{"compound": "beta-Si3N4", "space_group": "P63/m", "system": "pair made of a C substitutional on N and an O substitutional on N, charge 0, Cs symmetry, local vibrational mode: the only one, mainly a stretch of Si-C", "method": "DFT-r2SCAN", "isotope shift of the harmonic wavenumber (¹³C in place of ¹²C at the defect's C) [cm-1]": -34.5, "isotope shift of the harmonic wavenumber (³⁰Si in place of ²⁸Si at a Si 1.71 Å from the defect's C) [cm-1]": -4.6}
{"compound": "ZnInGaO4", "space_group": "R3m", "system": "N substitutional on O, substitutional site 3a, coordination number 3 with Ga ligands, mean bond length at the site 1.91 Å", "method": "r2SCAN with HSE06 band edges", "remark": "such peaks were too low in GaN; this method missed its lab check on levels", "emission peak if radiative (hole capture at charge -1) [eV]": 1.57}